aqueous-phase reaction C<sub>2</sub>H<sub>4</sub>O<sub>3</sub> = C<sub>2</sub>H<sub>3</sub>O<sub>3</sub>⁻ + H⁺, ligand, in any protonation state: glycolate by DLPNO-CCSD(T)/CBS//B3LYP-D4 plus ωB97M-V/SMD solvation with no outer waters and a literature proton hydration energy (remark: the same calculation in ωB97M-V/SMD missed its lab check; the method's mean absolute error on like measurements is 3.2 log units) -> dissociation constant (pKa, 25 °C) 5.9
the aqueous equilibrium [Co(C6H4O2)(H2O)4] ⇌ [Co(C6H4O2)(OH)(H2O)]⁻ + 2 H2O + H⁺, ligand, in any protonation state: catecholate by ωB97M-V/C-PCM//B3LYP-D4 with no outer waters and a literature proton hydration energy (remark: the same calculation in ωB97M-V/SMD missed its lab check) -> dissociation constant (pKa, 25 °C) 9.5